Simulation summary

MgZnO2, (010) film, about 11 Å thick ({10-10} on the underlying hexagonal axes), with Sn for the outermost Mg; HSE06@PBE; ionization potential: 6.1 eV
Bi2OSe2 (1 0 0) surface [P4/nmm, #129], 4.0 Å film; PBE; ionization potential: 5.6 eV
cubic rubidium hexabromostannate (1 1 1) surface, 19.1 Å film; LDA; ionization potential: 6.6 eV
W4MoS10 [Cm, #8], two-dimensional crystal, 2 layers; PBE+D3(BJ) (remark: doubtful); ionization potential: 5.3 eV
Ga2SeS, two-dimensional crystal; HSE06 (remark: doubtful); ionization potential: 6.5 eV
hafnium titanate (1 0 0) surface [I-4m2, #119], 7.8 Å film; HSE06; ionization potential: 7.9 eV
HgZnS2 [P3m1], (11-20) surface, 3.9 Å film; PBEsol; ionization potential: 6.1 eV
magnesium silicon nitride (11-20) surface [P3m1, #156], 9.3 Å film; HSE06@PBE; ionization potential: 5.7 eV
aluminum nitride [P-6m2, #187], two-dimensional crystal, 2 layers; LDA (remark: doubtful); ionization potential: 5.9 eV [observed: AlN (P63mc): ionisation energy = 9.5 eV (air-exposed epitaxial film, unchanged after sputter and anneal, synchrotron ARUPS)]
wurtzite zinc telluride (10-10) surface [P6_3mc, #186], 3.8 Å film; RPBE+D3; ionization potential: 5.3 eV [observed: ZnTe (F-43m): ionisation energy = 5.79 eV]
hexagonal gallium telluride [P6_3/mmc, #194], two-dimensional crystal, 1 layer; PBE+D3(BJ); ionization potential: 5.3 eV [observed: GaTe (C2/m): ionisation energy = 4.95 eV]
MgZn2O3 [Imm2], (010) surface, 4.9 Å film; PBE; ionization potential: 5.8 eV